Calculated properties

Compound & Method & z(P) − z(top atoms of clean surface) [Å] & Distance of P from the ideal lattice position [Å] & P–Rh nearest-neighbour distance [Å] & net Bader charge of P [e] & Largest host-lattice atomic displacement u_max [Å] \\
\hline
P substituting for one Rh atom 4.5 Å beneath the stepped Rh(211) surface & rev-vdW-DF2 & -4.65 & 0.11 & 2.56 & -0.02 & 0.07 \\